Computed values

thermal ALD of Cu on Cu(111) from Cu(dmap)2, then HI, then H2, doses: 10 Pa for 2 s then 100 Pa for 10 s then 100 Pa for 10 s, with 5 s purges, dmap: 1-dimethylamino-2-propoxide by a mean-field microkinetic model on rev-vdW-DF2 (worse than guessing on published processes) (remark: this model missed its lab check; deposition by the precursor itself is probably false at low temperatures; the precursor already loosens a ligand as it lands; the model has no sink for the precursor's carbon, so any that stays limits growth; unlimited, CVD-like growth from an endless supply of gas) -> net number of Cu atoms deposited per unit area per cycle at 100 °C 1000 atoms/nm², net number of Cu atoms deposited per unit area per cycle at 200 °C 14000 atoms/nm², net number of Cu atoms deposited per unit area per cycle at 300 °C 130000 atoms/nm², net number of Cu atoms deposited per unit area per cycle at 400 °C 120000 atoms/nm²